DFT-r2SCAN gives a C-on-O substitution (C_O) in rutile tin dioxide [P4_2/mnm, No. 136] (total magnetic moment 1 μB for q = +5 and 0 μB for q = +4, metastable configuration at q = +5) (remark: it has rearranged away from the named sites; one charge is never the lowest (negative U); the same atoms are lower as another defect; an unsure charge correction; one charge would lose its carrier to a band; such barriers missed their lab check, and real ones can be far lower) a classical h⁺ capture barrier (CCD curve crossing, q_initial = +4) of 0.47 eV.